gas-phase reaction Bi(NMe2) → Bi + NMe2 | a collision-limit estimate on ωB97M-V//PBE0-D3(BJ) (remark: not checked against measurements; a ground state's spin is unsure) | upper-limit estimate of log10(k_∞ / s⁻¹) at T = 200 °C 0.2 | upper-limit estimate of log10(k_∞ / s⁻¹) at T = 300 °C 2.9 | upper-limit estimate of log10(k_∞ / s⁻¹) at T = 400 °C 4.8
α-Al2O3 (R-3c), Ru on Al's site, charge -1, no free-carrier scattering, 1e20 defects/cm³ | PBEsol (partly with r²SCAN force constants) + T-matrix and Boltzmann transport (remark: the same calculation in r2SCAN missed its lab check on dopants that give free carriers; the defect's scattering is probably a little low) | average phonon-defect scattering rate at 2 THz due to force-constant changes only 0.56 ns⁻¹ | average phonon-defect scattering rate at 3 THz due to force-constant changes only 3.1 ns⁻¹ | average phonon-defect scattering rate at 4 THz due to force-constant changes only 11 ns⁻¹ | average phonon-defect scattering rate at 6 THz due to force-constant changes only 63 ns⁻¹ | average phonon-defect scattering rate at 8 THz due to force-constant changes only 76 ns⁻¹ | average phonon-defect scattering rate at 12 THz due to force-constant changes only 130 ns⁻¹
Cl at the coincidence interface of Mo(110) with bcc Ta(110), one solute atom per 0.63 nm², matched at 9:8 surface cells, rotated by 19.5°, Ta strained by 1.1% and 1.1% | RPBE (remark: the same calculation in r2SCAN missed its lab check; an idealized interface, with no sites tried inside the Ta; an atom of the conductor has entered the other material) | Rice-Wang change in work of separation per solute atom, solute on the Ta fracture surface (negative if embrittling) -5.71 eV
beta-gallium oxide (C2/m), complex of a Ga-site vacancy and a F atom occupying an O lattice site, lowest formation energy configuration for each q | HSE06 (remark: the supercell may bias an open shell's anisotropy; not checked against measurements) | lowest diagonal component of the elastic dipole tensor in its principal axes, for charge state -1 and a Fermi level at the valence band edge (positive if it swells the crystal) -12.3 eV | P_2 (principal elastic dipole components ordered P_1 ≤ P_2 ≤ P_3, positive = expansive), q = -1, E_F = E_VBM -3.6 eV | P_max(q = -1, E_F = E_VBM), largest eigenvalue of the elastic dipole tensor (positive = expansion) 5.0 eV
clean Ru(0001) surface, C atom (bonded to 3 H and C; one of 2 alike) of intact adsorbed AlMe2(OiPr), at a coverage of 0.99/nm² | r²SCAN+rVV10 (remark: at best metastable, as a reacted form is lower) | internuclear distance of the carbon-hydrogen bond 1.09 Å | C–C bond length 1.51 Å | height above the topmost non-hydrogen atom of the adsorbate-free surface 3.6 Å
a free-standing (011) film of 12 cation layers cut from polar orthorhombic (Pca21) Hf0.5Zr0.5O2, polar axis c, Hf and Zr in alternate planes, with 3 H2O taken up on each face and 1 × (H⁺ taken off on the positive face and H⁺ added on the negative face) per 37 Å² cell | r²SCAN+rVV10 (remark: not checked against measurements) | interlayer spacing between cation layers 7 and 8 (numbered from the positively polarized surface) 1.774 Å | interlayer spacing between cation layers 8 and 9 (numbered from the positively polarized surface) 1.797 Å | interlayer spacing between cation layers 9 and 10 (numbered from the positively polarized surface) 1.774 Å | interlayer spacing between cation layers 10 and 11 (numbered from the positively polarized surface) 1.813 Å | interlayer spacing between cation layers 11 and 12 (numbered from the positively polarized surface) 1.707 Å
Ga DB backed by three N atoms near the Al0.25Ga0.75N(0001)/Al2O3 interface, 0.9 Å into the Al0.25Ga0.75N from interface 1, the Ga face, (0001), of Al0.25Ga0.75N against Al2O3, total charge +1, reaction: Ga-H + H on an anion → bare Ga + H2 | HSE06 (remark: one path at one site in one model; not checked against measurements) | initial-state energy relative to an isolated neutral dangling bond, gas-phase H2 and a hole at the valence-band maximum of Al0.25Ga0.75N -2.59 eV | E(TS) − E(neutral DB) − E(H2, gas) − E(hole at Al0.25Ga0.75N VBM) -2.46 eV | final-state energy relative to the isolated neutral dangling bond, gas-phase H2 and a hole at the Al0.25Ga0.75N VBM -2.69 eV
CuAu-ordered AlGaAs2, F atom occupying an As lattice site, ordered alloy, elemental reference states for all atomic chemical potentials | HSE06 (remark: not checked against measurements) | formation energy for E_F in the middle of the band gap -1.31 eV | thermodynamically stable charge state at E_F = E_VBM + E_g/2 0.00 e | E_form at the VBM (q = +2) -2.76 eV | E_form at the VBM (q = 0) -1.31 eV | E_form at the VBM (q = -2) 1.74 eV
anatase titanium dioxide, Cu atom occupying a Ti lattice site, charge +1, spin 2, about Cs symmetry, nucleus: Cu with 6 O at 1.94 to 2.04 Å, part of the defect and with the most spin | r²SCAN on HSE06 geometries (remark: transition-metal guests' couplings missed their lab check; a lower, rearranged state exists; the orbital term is left out, and may be large) | ⁶³Cu anisotropic HFCC T with A∥ = A_iso + 2T -0.22 MHz
inward transport of atomic hydrogen at the silicon-terminated (111) facet of TiSi2 in the C54 structure, axes a < b < c, 1.5 H atoms/nm², from its most stable site on the surface to that up to 2.15 Å deep | BEEF-vdW on rescaled rev-vdW-DF2 geometries (remark: not checked against measurements; the clean surface is partly reconstructed) | energy barrier for the entire pathway, neglecting zero-point vibrational energy 0.82 eV
beta-silicon nitride, complex of a C atom occupying a Si lattice site and a B atom occupying a Si lattice site, lowest formation energy configuration for each q | HSE06 (remark: the supercell may bias an open shell's anisotropy; not checked against measurements) | lowest principal elastic dipole moment at charge 0 (positive sign: defect expands the lattice) -32.1 eV | middle principal value of the elastic dipole tensor P_ij at q = 0 (positive = expands the crystal) -20.7 eV | P_1 in the 0 charge state (elastic dipole principal values ordered P_1 ≥ P_2 ≥ P_3, positive for dilatation of the crystal) -4.5 eV
B-doped wurtzite AlN with B on 16.7% of cation sites, (0001) thin film under -2% biaxial strain, one quasirandom Al40B8N48 supercell | HSE06 on r²SCAN+rVV10 geometries (remark: this method missed its lab check) | calculated E_g (counting any defect levels) 5.98 eV
a-In–Ga–Zn–O with cation ratio In:Ga:Zn = 1:2:1, O atom (neighbours Zn at 1.91 Å (which has 4 O), Ga at 1.93 Å (4 O), Zn at 2.14 Å (5 O), In at 2.15 Å (6 O); 3.28 Å from the defect) at an O vacancy (charge +1; the missing O was bonded to 1 In, 1 Ga and 1 Zn; nearest metals Ga at 2.0 Å, Zn at 2.0 Å, In at 2.9 Å, Ga at 3.1 Å and Ga at 3.2 Å) | LAK on r²SCAN geometries (remark: not checked against measurements; a learned potential made the glass; this form is never the stable one in HSE06) | A_iso(¹⁷O) -26.5 MHz | principal ¹⁷O hyperfine coupling constant of smallest magnitude -18.7 MHz | ¹⁷O hyperfine principal value (intermediate in magnitude) -18.8 MHz | largest-magnitude principal value of the ¹⁷O hyperfine tensor -42.2 MHz
gas-phase dissociative ionization e⁻ + HfCpCl3 → HfCpCl2 + Cl⁺ + 2 e⁻ | B2GP-PLYP-D3(BJ)//ωB97X-D3(BJ) (remark: not checked against measurements) | 0 K thermochemical threshold energy 17.99 eV
dissociation step c-CH(O)CHCHCHCH(ad) → c-C5H5(ad) + O(ad) on iridium (111) | harmonic transition-state theory on optB88-vdW//rev-vdW-DF2 (remark: the same calculation in rev-vdW-DF2 missed its lab check on barriers) | lg(k_fwd/s⁻¹) at 200 °C 2.5 | lg(k_fwd/s⁻¹) at 300 °C 4.4 | lg(k_fwd/s⁻¹) at 400 °C 5.7 | lg(k_rev/s⁻¹) at 300 °C, site-normalised, unit coverages 0.3
aqueous complexation of [Ni(H2O)6]²⁺ by C10H8N2 yielding [Ni(C10H8N2)(H2O)4]²⁺ + 2 H2O, ligand, in any protonation state: 2,2′-bipyridine | LC-ωPBE-D3(BJ)/SMD//B3LYP-D4 with no outer waters (remark: the same calculation in ωB97M-V/SMD missed its lab check; the method's mean absolute error on like measurements is 8.8 log units) | log10 K_assoc at T = 25 °C 15.5
the gas-phase dissociation tBuF⁺ → tBu + F⁺, parent molecule: tert-butyl fluoride | ωB97M-V//ωB97X-D3(BJ) (remark: not checked against measurements) | energy change on dissociation at 0 K 12.03 eV
one Mo atom on free-standing pristine monolayer h-BN, at 6% biaxial tension | r²SCAN+rVV10 (remark: this method missed its lab check) | E_sheet + E_free atom − E_sheet+atom at the most stable site 0.30 eV | energy at the penetration transition state, referenced to the free atom 3.15 eV | energy change on moving one Mo atom from the bulk to its most stable site 5.70 eV | E_TS for penetration vs. bulk Mo 9.14 eV
reaction of adsorbed Mo(NH2)(OH) with adsorbed H to produce adsorbed Mo(NH2) and H2O on the Mo/N-terminated (001) surface of β-Mo2N | harmonic transition-state theory on optB88-vdW//rev-vdW-DF2 (remark: the same calculation in rev-vdW-DF2 missed its lab check on barriers; the program warned about an electronic state; a much lower path may exist) | log10 of the forward rate constant in s⁻¹ at 200 °C, per site at unit coverages -12.3 | log10 of the forward rate constant in s⁻¹ at 300 °C, per site at unit coverages -7.8 | log10 of the forward rate constant in s⁻¹ at 400 °C, per site at unit coverages -4.6
regular Si-Si bond near the SiO2/Si0.75Ge0.25(001) interface with Si0.75Ge0.25 strained to Si, depth in Si0.75Ge0.25 = 1.4 Å relative to interface 1, first-shell neighbours 1×O, 3×Si | HSE06 (remark: one site in one model; shallow levels aren't counted) | stable charge state across the Si0.75Ge0.25 band gap 0.00 e
extrinsic stacking fault on (1 1 1) with displacement vector 1/6[1 1 -2] on each of two planes in fcc Au | LAK + Landauer transport (remark: the same calculation in r2SCAN missed its lab check) | AR 0.0343 fΩ m² | mean electron reflection probability 2.83 % | G/A (Landauer) 0.8255 ×10¹⁵ S/m²
the reaction AlH2(EtCp)* → AlH2* + (EtCp)* on Al/Ir-terminated IrAl(110) | optB88-vdW//rev-vdW-DF2 (remark: the same calculation in rev-vdW-DF2 missed its lab check; a bond is so stretched that an adsorbate may be little more than its pieces; a pose with a barely broken bond is lower; the path may rise further; only an estimate, as no saddle converged) | intrinsic activation energy of the surface step, from the adsorbed reactant 0.03 eV
hydroxylated (-111) surface of monoclinic ZrO2, with 4.5 bridging OH groups per nm², reaction [C2H5O]* + Hf(NMe2)4 → NMe2* + [C2H5O]Hf(NMe2)3 (Hf(NMe2)4 = tetrakis(dimethylamido)hafnium) at a full inhibitor layer of ethanol (bound by EtOH + OH* → C2H5O* + H2O; 4.5 per nm²), surface cell area 1.33 nm² | HSE06-D3(BJ)//r²SCAN+rVV10 (remark: not checked against measurements; other bonds change too) | reaction energy with the products still adsorbed, referenced to the separated reactants 0.00 eV | reaction energy including product desorption, relative to the separated reactants 0.49 eV
reactant complex of the gas-phase reaction Mo(MeCp)(CO)(NO) + B(OH)(OSiH3)2 → MoH(OB(OSiH3)2)(MeCp)(CO)(NO), singlet; second reactant: a molecular model of boron's hydroxyl; surface modeled: silica | PBE0-D3(BJ)//ωB97X-D3(BJ) (remark: not checked against measurements) | ΔH_298 with respect to the isolated reactants -162.6 kJ/mol
gaseous GeCl3(OtBu), name: (tert-butoxy)trichlorogermane | binary-encounter-Bethe (BEB) theory on Hartree-Fock orbitals with an ωB97M-V threshold (remark: not checked against measurements) | total electron impact ionisation cross-section at 100 eV 22.1 Å² | total electron impact ionisation cross-section at 200 eV 17.6 Å² | total electron impact ionisation cross-section at 500 eV 10.3 Å² | total electron impact ionisation cross-section at 1000 eV 6.23 Å²
a-In–Ga–Zn–O with cation ratio In:Ga:Zn = 3:2:1, O atom (bonded to 3 In; 3.24 Å from the defect) at interstitial H (charge -1; as H on metal; nearest metals In at 1.7 Å, Zn at 2.8 Å, In at 3.1 Å, Ga at 3.2 Å and Ga at 3.2 Å) | LAK on r²SCAN geometries (remark: such values missed their lab check; a learned potential made the glass; usually not the lowest form at this charge) | ¹⁷O NMR quadrupolar coupling parameter C_Q 4.49 MHz
antipolar Pbca-HfO2 with 3.12% of the host cations replaced by magnesium and 1.56% of the oxygen sites left vacant to compensate, film constrained in plane to the (111) net of the polar phase, biaxially strained by +1%, own lowest-energy orientation, alloy modeled by one Hf31MgO63 SQS | r²SCAN (remark: not checked against measurements) | total energy difference with respect to the Pca2_1 ferroelectric film -6.2 meV per formula unit
an antiparallel bilayer of SnSe2 midway between AbC AcB and AbC BaC stacking, at +2% biaxial strain, sites lettered from the bottom, anions in capitals | LDA (remark: not checked against measurements) | total energy relative to the AbC AcB stacking 39.13 meV per unit cell | van der Waals gap (distance between facing atomic planes) 2.799 Å
oxygen vacancy near the interface between nitrided SiO2 and the polar faces of 4H-SiC, in a-SiO2 at a distance of 0.9 Å from interface 1, where the 4H-SiC (0001) Si face meets nitrided SiO2, position coordinated to 2 Si | HSE06 (remark: one site in one model) | net spin moment, q = +2 0.00 μ_B | d_min(Si–Si) across the vacancy, q = +2 3.66 Å
clean Cu(111) surface, reaction [C2H5O]* + Ru(EtCp)2 → EtCp* + [C2H5O]Ru(EtCp) (Ru(EtCp)2 = bis(ethylcyclopentadienyl)ruthenium) at a full inhibitor layer of ethanol (bound by EtOH → C2H5O* + ½ H2; 4.7 per nm²), surface cell area 1.48 nm² | r²SCAN+rVV10 (remark: not checked against measurements) | reaction energy including product desorption, relative to the separated reactants 2.24 eV
fault into which the 1/2[1 -1 1] APB on (1 2 1) relaxes in CsCl-type ScAl (final fault vector about [0.57 -0.57 0.57]) | r²SCAN (remark: not checked against measurements; it slid to another displacement vector as it relaxed) | excess energy per unit area of the APB 0.472 J m-2
gaseous 1-isopropylcyclopentadiene (iPrCpH), C atom (bonded to 3 C), isolated gas-phase molecule | RPBE ΔSCF on r²SCAN+rVV10 geometries | E_B(C 1s) (E_vac = 0, calibrated to one experimental line) 289.74 eV | C 1s binding energy shift relative to C bonded to 4 H in gas-phase CH4 -1.10 eV